DFT results

TASK on r2SCAN geometries run on zirconium-doped Zn2SnO4 (P4122) (Zr on 3.12% of Zn sites, 7.7 × 10²⁰ Zr atoms per cm³), neutral impurity under periodic boundary conditions, site surrounded by 6 O, site-symmetry group 2, cell held at the undoped r2SCAN lattice, without spin-orbit coupling (remark: not checked against measurements; another form is close in energy, and other methods may prefer it) finished: mean energy of the Zr d level in the conduction band relative to the VBM = 4.98 eV, minimum energy E_min of the Zr d-derived band in the CB (vs. VBM) = 4.54 eV, upper edge of the zirconium d resonance in the conduction band with respect to the valence-band maximum = 5.38 eV, filling factor of the Zr d level inside the conduction band (CB) = 0.0 %, percentage zirconium character of the resonant Zr d level in the conduction band = 53 %